{"compound": "ordered Cu₂Te₂.₅Se₀.₅", "space_group": "Pmmn", "method": "DFT-r2SCAN", "density of states at the Fermi energy including spin-orbit interaction [per eV per atom]": 0.55}
{"compound": "La₃Ni₇Ga₄", "space_group": "C2/m", "method": "DFT-r2SCAN", "ω_p [eV]": 3.06, "RMS Fermi velocity [×10⁵ m/s]": 3.35, "bulk resistivity × electron mean free path [×10⁻¹⁶ Ω m²]": 19.1, "ω_p,min [eV]": 2.19, "ω_p,max [eV]": 3.86, "resistivity × MFP along the best axis [×10⁻¹⁶ Ω m²]": 12.1}